With r²SCAN, harmonic, we obtain for SrThIr4 (F-43m, cubic) a lowest zone-centre optical mode frequency calculated with r2SCAN (negative if imaginary) of 67 1/cm, a highest optical phonon frequency at the Gamma point calculated with r2SCAN without LO/TO splitting of 198 1/cm, a lowest wavenumber of the cell-doubling phonons calculated with r2SCAN (negative if imaginary) of 57 1/cm, a frequency of the most unstable phonon mode from r2SCAN (negative, or 0 if all modes are stable) of 0 1/cm, a r²SCAN maximum phonon frequency ω_max of 198 1/cm and a mode-averaged phonon frequency ω_avg from the r2SCAN meta-GGA of 113 1/cm.